Compound, Space group, System, Functional, Density of states N(E) averaged over approximately E_F ± 0.4 eV [states/eV per atom]
BaCuAs, P63/mmc, "neutral Cu vacancy, 24-atom cell", DFT-HSE06, 0.181